Computed values

compound  symmetry  case  method  result
SrMg2Ag  Cmcm  (001) surface, 12.6 Å film  mTASK  mean density of states in a window of roughly ±0.2 eV centred on EF 0.467 states/eV per atom
Ti3FeIr2  P4/mmm  (101) surface plane, 8.4 Å thin film  r²SCAN  surface formation energy 2.7 J/m2